First-principles data

Compound & Symmetry & Case & Functional & Remark & Result \\
\hline
TlRhO2(OH)2 & Pc & - & r²SCAN+rVV10 & - & shear modulus of elasticity 33 GPa; elastic modulus 88 GPa \\
Nb5MoSb2 & P42/nnm & O interstitial & DFT (r2SCAN) & - & binding energy of an extra oxygen atom to the host lattice 1.90 eV; volume change on inserting one O atom 11.4 Å3 \\
TaZn2Al & P4/mmm & - & DFT (r2SCAN) & - & formation energy per atom -0.2 eV/atom \\
ZnTa4S8 & P63/mmc & - & DFT (r2SCAN) & - & shear modulus of elasticity 47 GPa; elastic modulus 117 GPa \\
ScIn7O12 & C2/c & - & DFT (r2SCAN) & - & volume per atom 13 Å³/atom \\
Rb2Te3 & Immm & - & r²SCAN+rVV10 & - & net spin moment 0.0 μB/atom \\
CuAl2Cr3S8 & R3m & (01-12) surface & DFT (r2SCAN) & may be polar & surface energy 0.7 J/m² \\
Ca5LaGe3 & P3m1 & - & DFT-PBEsol & - & net spin moment 0.0 μB/atom \\
NiCu3Al8 & Pm-3m & - & DFT (r2SCAN) & - & volume per atom 16 Å³/atom \\
Cu3Sb & P-3 & - & DFT (r2SCAN) & - & net spin moment 0.0 μB/atom \\
La6Sn6V5S22 & P-1 & - & r²SCAN+D4 & - & volume per atom 22 Å³/atom \\
NaYNiGa3 & I-4m2 & - & DFT (r2SCAN) & - & volume per atom 20 Å³/atom \\